Relaxed structures from a DFT study of Ru(acac)3 adsorbed on Ru(10-15) precovered with 8.9 H per nm²

They can include metastable forms and reference structures, such as a clean host or a free molecule. Learned potentials proposed many of the starting structures, and made any amorphous part.

A slab (C15H36O6Ru101), relaxed in rev-vdW-DF2 with the first 50 atoms held:
158
Lattice="14.2115 0 0 -6.4626 11.9131 0 0 0 30" pbc="T T F"
Ru 7.378 0.919 6
Ru 6.086 3.301 6
Ru 4.793 5.684 6
Ru 3.501 8.067 6
Ru 2.208 10.449 6
Ru 0.273 0.148 6.134
Ru -1.02 2.53 6.134
Ru -2.312 4.913 6.134
Ru -3.605 7.296 6.134
Ru -4.897 9.678 6.134
Ru 4.793 1.058 6.803
Ru 3.501 3.441 6.803
Ru 2.208 5.824 6.803
Ru 0.916 8.206 6.803
Ru -0.377 10.589 6.803
Ru 11.899 0.287 6.937
Ru 10.607 2.67 6.937
Ru 9.314 5.053 6.937
Ru 8.022 7.435 6.937
Ru 6.729 9.818 6.937
Ru 2.208 1.198 7.607
Ru 0.916 3.581 7.607
Ru -0.377 5.963 7.607
Ru -1.669 8.346 7.607
Ru -2.962 10.729 7.607
Ru 9.314 0.427 7.741
Ru 8.022 2.81 7.741
Ru 6.729 5.192 7.741
Ru 5.437 7.575 7.741
Ru 4.144 9.957 7.741
Ru -0.377 1.338 8.411
Ru -1.669 3.72 8.411
Ru -2.962 6.103 8.411
Ru -4.254 8.485 8.411
Ru -5.547 10.868 8.411
Ru 6.729 0.567 8.544
Ru 5.437 2.949 8.544
Ru 4.144 5.332 8.544
Ru 2.852 7.714 8.544
Ru 1.559 10.097 8.544
Ru 11.25 1.477 9.214
Ru 9.957 3.86 9.214
Ru 8.665 6.242 9.214
Ru 7.372 8.625 9.214
Ru 6.08 11.008 9.214
Ru 4.144 0.706 9.348
Ru 2.852 3.089 9.348
Ru 1.559 5.471 9.348
Ru 0.267 7.854 9.348
Ru -1.026 10.237 9.348
Ru 8.684 1.604 9.992
Ru 7.373 3.996 10.001
Ru 6.08 6.39 10.009
Ru 4.785 8.761 10.009
Ru 3.511 11.15 10.021
Ru 1.567 0.848 10.13
Ru 0.273 3.223 10.114
Ru -1.017 5.608 10.128
Ru -2.318 7.989 10.119
Ru -3.611 10.382 10.135
Ru 6.06 1.748 10.78
Ru 4.791 4.135 10.772
Ru 3.485 6.518 10.767
Ru 2.199 8.911 10.79
Ru 0.917 11.293 10.784
Ru 13.172 0.964 10.94
Ru 11.892 3.361 10.928
Ru 10.596 5.745 10.926
Ru 7.997 10.511 10.933
Ru 9.294 8.121 10.951
Ru 3.467 1.902 11.636
Ru 2.176 4.249 11.615
Ru 0.882 6.687 11.627
Ru -0.382 9.014 11.622
Ru -1.705 11.417 11.617
Ru 9.302 3.492 11.695
Ru 7.981 5.856 11.719
Ru 6.712 8.255 11.731
Ru 5.428 10.655 11.709
Ru 10.603 1.113 11.766
Ru -0.441 4.429 12.346
Ru 7.989 1.335 12.439
Ru 0.85 2.019 12.353
Ru -1.73 6.753 12.385
Ru -2.983 9.165 12.397
Ru -4.296 11.536 12.372
Ru 6.678 3.641 12.476
Ru 5.389 6.04 12.495
Ru 4.092 8.366 12.506
Ru 2.814 10.827 12.523
H 3.783 0.58 12.983
H 1.208 5.204 13.005
H -1.387 10.032 12.97
Ru 12.629 2.16 13.133
Ru 11.198 4.523 13.115
Ru 9.941 6.957 13.141
Ru 8.706 9.314 13.121
H 4.457 10.069 13.159
Ru 7.344 11.681 13.205
Ru 5.497 1.409 13.349
Ru 4.15 3.86 13.281
Ru 2.863 6.165 13.299
H 5.724 7.725 13.271
Ru 1.568 8.557 13.263
Ru 0.345 10.902 13.278
H 8.54 5.906 13.435
H -1.375 5.396 13.655
H -2.682 7.797 13.657
H -3.952 10.237 13.675
H 5.769 4.709 13.783
H 7.262 10.03 13.885
O 7.992 2.312 14.31
H 8.893 7.922 14.263
O 0.226 2.535 14.433
H 4.55 2.519 14.367
Ru 9.944 1.74 14.503
H 3.348 4.924 14.508
H 2.147 7.293 14.458
O 2.85 11.67 14.476
O 11.945 1.342 14.876
C 6.884 1.729 14.974
O 10.519 3.702 14.956
C 1.606 11.29 14.989
C 12.667 0.166 15.054
C 0.647 1.488 15.116
C 6.954 0.284 15.187
H 2.645 2.269 15.17
H 4.616 10.616 15.218
C -0.135 0.338 15.351
H 10.418 6.261 15.629
H 2.401 9.369 15.606
C 1.985 1.628 15.769
H 6.271 3.617 15.825
C 5.49 10.966 15.773
H 2.461 0.649 15.924
H -2.133 5.695 15.855
H 6.176 10.123 15.928
H -6.12 11.462 15.936
H -0.231 11.838 15.929
C 1.771 10.182 16.008
C 6.444 2.581 16.146
C 10.585 4.199 16.167
C 11.057 5.611 16.261
H 0.801 9.761 16.306
O 9.63 1.345 16.48
H 5.512 2.192 16.581
H 1.844 2.109 16.753
H 5.139 11.337 16.753
H 7.225 2.579 16.926
H 2.283 10.585 16.901
C 10.254 3.496 17.326
H -3.173 5.978 17.293
C 9.826 2.164 17.445
H 10.357 4.053 18.256
H 8.543 1.163 18.841
C 9.56 1.584 18.811
H 10.259 0.755 18.998
H 9.668 2.33 19.607

A slab (C15H36O6Ru101), relaxed in rev-vdW-DF2 with the first 50 atoms held:
158
Lattice="14.2115 0 0 -6.4626 11.9131 0 0 0 30" pbc="T T F"
Ru 7.378 0.919 6
Ru 6.086 3.301 6
Ru 4.793 5.684 6
Ru 3.501 8.067 6
Ru 2.208 10.449 6
Ru 0.273 0.148 6.134
Ru -1.02 2.53 6.134
Ru -2.312 4.913 6.134
Ru -3.605 7.296 6.134
Ru -4.897 9.678 6.134
Ru 4.793 1.058 6.803
Ru 3.501 3.441 6.803
Ru 2.208 5.824 6.803
Ru 0.916 8.206 6.803
Ru -0.377 10.589 6.803
Ru 11.899 0.287 6.937
Ru 10.607 2.67 6.937
Ru 9.314 5.053 6.937
Ru 8.022 7.435 6.937
Ru 6.729 9.818 6.937
Ru 2.208 1.198 7.607
Ru 0.916 3.581 7.607
Ru -0.377 5.963 7.607
Ru -1.669 8.346 7.607
Ru -2.962 10.729 7.607
Ru 9.314 0.427 7.741
Ru 8.022 2.81 7.741
Ru 6.729 5.192 7.741
Ru 5.437 7.575 7.741
Ru 4.144 9.957 7.741
Ru -0.377 1.338 8.411
Ru -1.669 3.72 8.411
Ru -2.962 6.103 8.411
Ru -4.254 8.485 8.411
Ru -5.547 10.868 8.411
Ru 6.729 0.567 8.544
Ru 5.437 2.949 8.544
Ru 4.144 5.332 8.544
Ru 2.852 7.714 8.544
Ru 1.559 10.097 8.544
Ru 11.25 1.477 9.214
Ru 9.957 3.86 9.214
Ru 8.665 6.242 9.214
Ru 7.372 8.625 9.214
Ru 6.08 11.008 9.214
Ru 4.144 0.706 9.348
Ru 2.852 3.089 9.348
Ru 1.559 5.471 9.348
Ru 0.267 7.854 9.348
Ru -1.026 10.237 9.348
Ru 8.674 1.621 10.015
Ru 7.375 3.995 10.008
Ru 6.08 6.387 10.03
Ru 4.79 8.766 10.018
Ru 3.495 11.152 10.017
Ru 1.573 0.853 10.134
Ru 0.261 3.228 10.086
Ru -1.034 5.603 10.108
Ru -2.306 7.992 10.128
Ru -3.609 10.374 10.122
Ru 6.068 1.759 10.77
Ru 4.775 4.131 10.795
Ru 3.482 6.517 10.814
Ru 2.199 8.904 10.798
Ru 0.911 11.298 10.79
Ru 13.199 0.99 10.945
Ru 11.88 3.372 10.976
Ru 10.587 5.74 10.96
Ru 9.286 8.131 10.955
Ru 8.01 10.516 10.953
Ru 3.492 1.885 11.596
Ru 2.167 4.246 11.613
Ru 0.841 6.654 11.597
Ru -0.406 9.039 11.62
Ru -1.713 11.427 11.607
Ru 10.593 1.142 11.73
Ru 9.304 3.507 11.7
Ru 7.989 5.855 11.736
Ru 6.721 8.271 11.716
Ru 5.418 10.657 11.735
Ru 0.893 2.034 12.334
Ru -0.406 4.401 12.298
Ru -2.97 9.178 12.325
Ru -1.699 6.795 12.354
Ru -4.252 11.545 12.382
Ru 7.94 1.257 12.508
Ru 6.695 3.637 12.501
Ru 4.119 8.413 12.531
Ru 2.788 10.802 12.534
Ru 5.387 5.976 12.551
H 12.095 0.24 12.985
Ru 9.978 7.019 13.14
Ru 8.752 9.298 13.13
H 9.565 0.622 13.234
Ru 12.566 2.216 13.159
Ru 11.328 4.573 13.213
H 5.742 7.727 13.216
H 4.423 10.114 13.232
Ru 0.264 10.938 13.225
Ru 7.436 11.726 13.195
Ru 5.431 1.346 13.331
Ru 4.11 3.763 13.334
H 1.841 4.652 13.306
H 7.035 5.33 13.281
Ru 2.827 6.199 13.309
Ru 1.55 8.588 13.271
H 1.058 6.796 13.469
H 7.171 10.014 13.635
H -2.62 7.772 13.678
H 7.067 2.35 13.788
H 9.968 5.448 13.983
H 4.339 5.495 14.083
H 3.137 7.832 14.082
H 1.733 10.21 14.12
H 8.874 7.892 14.281
O 2.759 0.179 14.442
H -1.947 10.109 14.676
C 4.066 0.312 14.848
Ru 1.312 1.544 14.815
O 11.28 2.168 14.786
O 2.749 3.024 14.806
O -0.37 2.795 15.006
O 14.122 0.147 15.228
H 8.889 3.241 15.237
C 11.03 3.411 15.157
C 4.607 1.54 15.348
C 3.992 2.859 15.331
C -2.092 4.362 15.363
H 0.999 5.189 15.394
C -1.867 10.929 15.413
C -0.73 3.942 15.477
H 6.127 9.97 15.75
H -0.817 11.026 15.735
H 5.121 11.426 15.653
C 9.714 3.601 15.869
H -2.344 5.299 15.863
H 5.446 1.436 16.046
H 9.537 4.653 16.128
C 0.298 4.791 16.154
H 3.904 4.785 16.3
H -2.475 10.63 16.288
C 5.879 10.911 16.269
C 4.37 3.803 16.449
C 7.089 11.777 16.368
H 5.461 3.936 16.493
H -0.156 5.634 16.689
H 9.729 2.994 16.792
H 0.902 4.174 16.835
O 1.688 1.704 16.892
H 5.46 10.688 17.256
H 4.024 3.385 17.411
C -0.163 0.332 17.584
C 0.966 1.157 17.795
H 7.054 11.91 18.472
C 1.393 1.458 19.211
H 2.423 1.1 19.364
H 1.404 2.547 19.369
H 0.738 0.991 19.956

A slab (C15H36O6Ru101), relaxed in rev-vdW-DF2 with the first 50 atoms held:
158
Lattice="14.2115 0 0 -6.4626 11.9131 0 0 0 30" pbc="T T F"
Ru 7.378 0.919 6
Ru 6.086 3.301 6
Ru 4.793 5.684 6
Ru 3.501 8.067 6
Ru 2.208 10.449 6
Ru 0.273 0.148 6.134
Ru -1.02 2.53 6.134
Ru -2.312 4.913 6.134
Ru -3.605 7.296 6.134
Ru -4.897 9.678 6.134
Ru 4.793 1.058 6.803
Ru 3.501 3.441 6.803
Ru 2.208 5.824 6.803
Ru 0.916 8.206 6.803
Ru -0.377 10.589 6.803
Ru 11.899 0.287 6.937
Ru 10.607 2.67 6.937
Ru 9.314 5.053 6.937
Ru 8.022 7.435 6.937
Ru 6.729 9.818 6.937
Ru 2.208 1.198 7.607
Ru 0.916 3.581 7.607
Ru -0.377 5.963 7.607
Ru -1.669 8.346 7.607
Ru -2.962 10.729 7.607
Ru 9.314 0.427 7.741
Ru 8.022 2.81 7.741
Ru 6.729 5.192 7.741
Ru 5.437 7.575 7.741
Ru 4.144 9.957 7.741
Ru -0.377 1.338 8.411
Ru -1.669 3.72 8.411
Ru -2.962 6.103 8.411
Ru -4.254 8.485 8.411
Ru -5.547 10.868 8.411
Ru 6.729 0.567 8.544
Ru 5.437 2.949 8.544
Ru 4.144 5.332 8.544
Ru 2.852 7.714 8.544
Ru 1.559 10.097 8.544
Ru 11.25 1.477 9.214
Ru 9.957 3.86 9.214
Ru 8.665 6.242 9.214
Ru 7.372 8.625 9.214
Ru 6.08 11.008 9.214
Ru 4.144 0.706 9.348
Ru 2.852 3.089 9.348
Ru 1.559 5.471 9.348
Ru 0.267 7.854 9.348
Ru -1.026 10.237 9.348
Ru 8.669 1.619 10.01
Ru 7.373 3.999 10.01
Ru 6.079 6.387 10.035
Ru 4.789 8.763 10.023
Ru 3.496 11.153 10.018
Ru 1.576 0.85 10.126
Ru 0.261 3.232 10.085
Ru -1.032 5.599 10.108
Ru -2.307 7.986 10.124
Ru -3.605 10.373 10.12
Ru 6.07 1.76 10.77
Ru 4.773 4.129 10.789
Ru 3.481 6.515 10.811
Ru 2.194 8.902 10.793
Ru 0.911 11.299 10.787
Ru 13.189 0.979 10.96
Ru 11.875 3.372 10.969
Ru 10.586 5.735 10.957
Ru 9.286 8.138 10.969
Ru 8.005 10.525 10.97
Ru 3.498 1.884 11.59
Ru 2.167 4.246 11.615
Ru 0.838 6.653 11.594
Ru -0.405 9.034 11.616
Ru -1.704 11.431 11.601
Ru 10.589 1.145 11.722
Ru 9.299 3.506 11.696
Ru 7.997 5.857 11.741
Ru 5.411 10.658 11.742
Ru 6.704 8.279 11.76
Ru 0.886 2.033 12.31
Ru -0.401 4.385 12.302
Ru -2.95 9.178 12.326
Ru -1.704 6.791 12.352
Ru -4.211 11.546 12.38
Ru 7.947 1.256 12.505
Ru 6.691 3.64 12.501
Ru 4.077 8.39 12.539
Ru 2.778 10.808 12.532
Ru 5.368 5.951 12.558
Ru 12.564 2.208 13.144
Ru 9.999 7.018 13.143
Ru 8.791 9.342 13.131
H 9.582 0.597 13.239
Ru 11.325 4.558 13.215
H 5.683 7.685 13.197
H 4.39 10.104 13.199
Ru 0.259 10.938 13.224
Ru 7.532 11.797 13.198
Ru 5.44 1.347 13.332
Ru 4.095 3.749 13.335
H 1.712 4.661 13.27
H 7.031 5.34 13.282
Ru 2.81 6.184 13.306
Ru 1.537 8.584 13.273
H 7.174 8.762 13.445
H 5.938 11.083 13.367
H 1.042 6.805 13.472
H -2.593 7.779 13.675
H 7.07 2.352 13.782
H 9.978 5.451 13.993
H 4.322 5.474 14.088
H 3.118 7.827 14.091
H 1.729 10.21 14.116
H 9.052 7.992 14.333
O 2.804 0.135 14.438
O 11.234 2.119 14.731
H -1.802 10.132 14.676
C 4.111 0.314 14.842
Ru 1.314 1.446 14.82
O 2.703 2.987 14.775
O -0.41 2.668 15.025
C 11.004 3.354 15.14
H 8.861 3.217 15.211
O -6.429 11.859 15.244
C 4.604 1.563 15.344
C 3.943 2.86 15.323
C -2.102 4.279 15.369
H 1 5.049 15.398
C -1.786 10.952 15.42
C -0.749 3.831 15.484
H 6.521 9.618 15.696
H 5.333 10.928 15.791
H -0.755 11.096 15.783
C 9.69 3.551 15.852
H -2.337 5.215 15.879
H 5.44 1.49 16.049
H 9.531 4.6 16.132
C 0.29 4.668 16.157
H 3.777 4.778 16.299
C 6.197 10.476 16.309
H -2.411 10.614 16.268
C 7.296 11.481 16.396
C 4.27 3.811 16.453
H 5.355 3.977 16.517
H -0.155 5.521 16.683
H 9.692 2.925 16.762
H 0.882 4.048 16.846
O 1.706 1.635 16.875
H 5.886 10.128 17.3
H 3.921 3.377 17.407
C 0.037 0.061 17.603
C 1.074 1.004 17.792
H 7.332 11.562 18.503
C 1.514 1.332 19.198
H 2.572 1.055 19.322
H 1.444 2.418 19.362
H 0.918 0.812 19.956

A slab (C15H36O6Ru101), relaxed in rev-vdW-DF2 with the first 50 atoms held:
158
Lattice="14.2115 0 0 -6.4626 11.9131 0 0 0 30" pbc="T T F"
Ru 7.378 0.919 6
Ru 6.086 3.301 6
Ru 4.793 5.684 6
Ru 3.501 8.067 6
Ru 2.208 10.449 6
Ru 0.273 0.148 6.134
Ru -1.02 2.53 6.134
Ru -2.312 4.913 6.134
Ru -3.605 7.296 6.134
Ru -4.897 9.678 6.134
Ru 4.793 1.058 6.803
Ru 3.501 3.441 6.803
Ru 2.208 5.824 6.803
Ru 0.916 8.206 6.803
Ru -0.377 10.589 6.803
Ru 11.899 0.287 6.937
Ru 10.607 2.67 6.937
Ru 9.314 5.053 6.937
Ru 8.022 7.435 6.937
Ru 6.729 9.818 6.937
Ru 2.208 1.198 7.607
Ru 0.916 3.581 7.607
Ru -0.377 5.963 7.607
Ru -1.669 8.346 7.607
Ru -2.962 10.729 7.607
Ru 9.314 0.427 7.741
Ru 8.022 2.81 7.741
Ru 6.729 5.192 7.741
Ru 5.437 7.575 7.741
Ru 4.144 9.957 7.741
Ru -0.377 1.338 8.411
Ru -1.669 3.72 8.411
Ru -2.962 6.103 8.411
Ru -4.254 8.485 8.411
Ru -5.547 10.868 8.411
Ru 6.729 0.567 8.544
Ru 5.437 2.949 8.544
Ru 4.144 5.332 8.544
Ru 2.852 7.714 8.544
Ru 1.559 10.097 8.544
Ru 11.25 1.477 9.214
Ru 9.957 3.86 9.214
Ru 8.665 6.242 9.214
Ru 7.372 8.625 9.214
Ru 6.08 11.008 9.214
Ru 4.144 0.706 9.348
Ru 2.852 3.089 9.348
Ru 1.559 5.471 9.348
Ru 0.267 7.854 9.348
Ru -1.026 10.237 9.348
Ru 8.667 1.618 10.017
Ru 7.373 3.995 9.996
Ru 6.081 6.383 10.028
Ru 4.783 8.769 10.018
Ru 3.502 11.155 10.025
Ru 1.579 0.855 10.127
Ru 0.26 3.23 10.09
Ru -1.031 5.6 10.108
Ru -2.308 7.984 10.118
Ru -3.599 10.374 10.127
Ru 6.069 1.76 10.791
Ru 4.774 4.132 10.794
Ru 3.492 6.516 10.786
Ru 2.193 8.904 10.775
Ru 0.905 11.294 10.793
Ru 8.011 10.521 10.939
Ru 13.186 0.988 10.958
Ru 11.867 3.365 10.966
Ru 10.581 5.739 10.952
Ru 9.294 8.138 10.957
Ru 3.499 1.895 11.602
Ru 2.183 4.239 11.608
Ru 0.856 6.666 11.609
Ru -0.404 9.034 11.627
Ru -1.703 11.434 11.613
Ru 10.609 1.135 11.723
Ru 9.297 3.504 11.714
Ru 7.996 5.869 11.725
Ru 6.695 8.268 11.735
Ru 5.433 10.66 11.749
Ru 0.894 2.026 12.319
Ru -0.4 4.401 12.312
Ru -1.702 6.786 12.351
Ru -2.968 9.175 12.367
Ru -4.244 11.568 12.371
Ru 7.934 1.235 12.527
Ru 6.727 3.662 12.511
Ru 4.09 8.398 12.498
Ru 2.793 10.775 12.543
Ru 5.358 6.005 12.552
H 1.15 5.298 13.017
H 6.882 9.938 13.017
Ru 12.576 2.22 13.149
Ru 9.977 6.986 13.131
Ru 8.73 9.314 13.122
H 9.59 0.559 13.218
H 8.292 2.965 13.232
Ru 11.319 4.571 13.213
H 5.716 7.718 13.242
H 4.412 10.146 13.24
Ru 0.266 10.961 13.237
Ru 7.483 11.757 13.174
H 7.018 5.358 13.26
Ru 2.832 6.221 13.268
Ru 1.561 8.548 13.261
Ru 5.426 1.327 13.362
Ru 4.062 3.779 13.385
H -2.567 7.761 13.656
H -3.917 9.806 13.787
H 5.784 3.125 13.902
H 9.932 5.42 13.976
H 4.311 5.506 14.114
H 1.704 10.187 14.128
H 8.732 7.826 14.163
O 2.735 0.206 14.451
H 2.327 7.443 14.488
O 11.185 2.176 14.707
Ru 1.221 1.501 14.831
O 2.597 3.052 14.787
H -1.886 10.175 14.821
C 4.011 0.36 14.913
O -0.466 2.703 15.049
C 10.973 3.394 15.157
O 7.68 11.901 15.226
C 3.826 2.925 15.346
H 8.836 3.202 15.34
C 4.509 1.619 15.355
C -2.135 4.325 15.37
H 0.985 5.056 15.414
C -0.787 3.875 15.495
C -1.901 11.012 15.54
H 6.87 9.371 15.619
H 5.532 10.521 15.747
C 9.687 3.583 15.921
H -2.374 5.262 15.875
H -0.884 11.173 15.929
H 5.354 1.568 16.052
H 9.515 4.638 16.17
C 0.257 4.703 16.167
C 6.448 10.172 16.253
H 3.642 4.822 16.352
H -2.557 10.703 16.376
C 7.428 11.293 16.356
C 4.137 3.854 16.496
H 5.221 4.023 16.577
H -0.179 5.573 16.673
O 1.726 1.556 16.873
H 9.754 2.997 16.855
H 0.822 4.082 16.879
H 6.197 9.761 17.237
H 3.779 3.4 17.438
C -6.166 11.655 17.55
C 1.267 0.752 17.755
H 7.757 11.074 18.425
H 2.932 0.694 19.099
C 1.856 0.925 19.134
H 1.761 1.976 19.446
H 1.378 0.28 19.88

A slab (C15H36O6Ru101, net moment 1.3 μB), relaxed in rev-vdW-DF2 with the first 50 atoms held:
158
Lattice="14.2115 0 0 -6.4626 11.9131 0 0 0 30" pbc="T T F"
Ru 7.378 0.919 6
Ru 6.086 3.301 6
Ru 4.793 5.684 6
Ru 3.501 8.067 6
Ru 2.208 10.449 6
Ru 0.273 0.148 6.134
Ru -1.02 2.53 6.134
Ru -2.312 4.913 6.134
Ru -3.605 7.296 6.134
Ru -4.897 9.678 6.134
Ru 4.793 1.058 6.803
Ru 3.501 3.441 6.803
Ru 2.208 5.824 6.803
Ru 0.916 8.206 6.803
Ru -0.377 10.589 6.803
Ru 11.899 0.287 6.937
Ru 10.607 2.67 6.937
Ru 9.314 5.053 6.937
Ru 8.022 7.435 6.937
Ru 6.729 9.818 6.937
Ru 2.208 1.198 7.607
Ru 0.916 3.581 7.607
Ru -0.377 5.963 7.607
Ru -1.669 8.346 7.607
Ru -2.962 10.729 7.607
Ru 9.314 0.427 7.741
Ru 8.022 2.81 7.741
Ru 6.729 5.192 7.741
Ru 5.437 7.575 7.741
Ru 4.144 9.957 7.741
Ru -0.377 1.338 8.411
Ru -1.669 3.72 8.411
Ru -2.962 6.103 8.411
Ru -4.254 8.485 8.411
Ru -5.547 10.868 8.411
Ru 6.729 0.567 8.544
Ru 5.437 2.949 8.544
Ru 4.144 5.332 8.544
Ru 2.852 7.714 8.544
Ru 1.559 10.097 8.544
Ru 11.25 1.477 9.214
Ru 9.957 3.86 9.214
Ru 8.665 6.242 9.214
Ru 7.372 8.625 9.214
Ru 6.08 11.008 9.214
Ru 4.144 0.706 9.348
Ru 2.852 3.089 9.348
Ru 1.559 5.471 9.348
Ru 0.267 7.854 9.348
Ru -1.026 10.237 9.348
Ru 8.665 1.618 10.028
Ru 7.373 4 10.025
Ru 6.079 6.383 10.026
Ru 4.787 8.765 10.026
Ru 3.495 11.148 10.026
Ru 1.564 0.848 10.115
Ru 0.272 3.23 10.115
Ru -1.02 5.612 10.115
Ru -2.313 7.995 10.114
Ru -3.605 10.378 10.115
Ru 6.069 1.751 10.768
Ru 4.775 4.133 10.766
Ru 3.483 6.515 10.766
Ru 2.191 8.898 10.766
Ru 0.898 11.281 10.769
Ru 13.161 0.974 10.953
Ru 11.869 3.356 10.953
Ru 10.576 5.739 10.954
Ru 9.283 8.121 10.951
Ru 7.99 10.503 10.951
Ru 3.481 1.892 11.631
Ru 2.189 4.274 11.631
Ru 0.898 6.656 11.63
Ru -0.397 9.039 11.629
Ru -1.685 11.423 11.63
Ru 10.598 1.121 11.723
Ru 9.305 3.506 11.723
Ru 8.012 5.888 11.723
Ru 6.718 8.269 11.723
Ru 5.426 10.652 11.723
Ru 0.883 2.023 12.331
Ru -0.409 4.406 12.332
Ru -1.7 6.79 12.331
Ru -2.995 9.17 12.329
Ru -4.289 11.553 12.329
Ru 7.96 1.235 12.525
Ru 6.664 3.619 12.514
Ru 5.37 6 12.519
Ru 4.079 8.38 12.519
Ru 2.788 10.762 12.516
H 9.595 0.58 13.226
Ru 12.641 2.235 13.157
H 8.302 2.965 13.223
Ru 11.352 4.619 13.156
H 7.002 5.353 13.224
Ru 10.058 7.005 13.156
H 5.708 7.723 13.238
Ru 8.761 9.379 13.154
H 4.424 10.103 13.231
Ru 7.468 11.765 13.155
Ru 5.446 1.415 13.285
Ru 4.15 3.788 13.289
Ru 2.857 6.174 13.288
Ru 1.561 8.557 13.287
Ru 0.274 10.937 13.284
H 12.921 0.844 14.291
H 11.617 3.22 14.286
H 10.37 5.626 14.295
H 9.041 7.988 14.289
H 7.744 10.371 14.284
H 6.088 0.219 14.464
H 4.756 2.582 14.483
H 3.444 4.947 14.474
H 2.154 7.339 14.474
H 0.858 9.711 14.476
H 3.223 0.2 14.896
H 8.696 4.343 15.369
H 10.732 0.146 15.61
H 9.647 2.211 15.648
H 6.924 4.495 15.618
H 3.13 10.678 15.569
H -3.076 10.555 15.723
C -3.42 11.59 15.857
C 7.874 4.18 16.076
H -4.499 11.608 16.053
C 8.804 1.837 16.23
C 3.508 11.514 16.18
C 7.774 2.753 16.521
C 8.826 0.481 16.589
O 5.094 0.094 16.925
C 3.835 0.356 16.934
H 8.033 4.818 16.96
H 3.967 11.071 17.078
O 6.703 2.47 17.177
O 1.445 11.795 17.273
H 2.121 1.371 17.685
C 3.189 1.219 17.834
Ru 6.435 0.81 18.228
C 3.784 1.883 18.915
O 5.018 1.784 19.266
O -0.302 11.059 19.297
O 7.804 1.51 19.5
H 1.898 2.756 19.534
H 3.321 3.832 19.648
C 2.964 2.799 19.782
H 0.324 8.551 19.934
C 0.49 10.659 20.227
C 8.369 0.804 20.417
H 10.233 1.851 20.422
C 0.192 9.28 20.748
H 3.111 2.539 20.839
C 1.554 11.404 20.763
C 9.478 1.512 21.146
H -0.86 9.224 21.062
H 9.077 2.41 21.638
H 0.84 9.005 21.587
H 2.129 10.935 21.56
H 9.954 0.871 21.897
